First-principles data

BiSmNa2Se4 in P2/m, no. 10 by r2SCAN+rVV10 -> VB1–VB2 splitting 0.69 eV
cubic zinc peroxide by r²SCAN -> VB1–VB2 splitting 0.00 eV
ZrTaP3O12 in R3c, no. 161 by r²SCAN -> VB1–VB2 splitting 0.00 eV
Bi2Tl2CsCl9 in P-3m1, no. 164 by r2SCAN+rVV10 -> VB1–VB2 splitting 1.08 eV
NaH2PO4·H2O in Pna21, no. 33 by r²SCAN -> VB1–VB2 splitting 0.00 eV
CoDyH6 in R-3m, no. 166 by r²SCAN -> VB1–VB2 splitting 0.00 eV
SrInTaO5 in C2/c by r²SCAN -> VB1–VB2 splitting 0.14 eV
BaNaSb in P-62m, no. 189 by r2SCAN+rVV10 -> VB1–VB2 splitting 0.18 eV
HfH2Te in R3m, no. 160 by r²SCAN -> VB1–VB2 splitting 0.80 eV
HfY2S5 in Cmcm, no. 63 by r2SCAN+rVV10 -> VB1–VB2 splitting 0.56 eV
potassium sulfide (K2S) in P63/mmc, no. 194 by r2SCAN+rVV10 -> VB1–VB2 splitting 0.47 eV
NaAl(CN2)2 in Pbcn by r²SCAN -> VB1–VB2 splitting 0.00 eV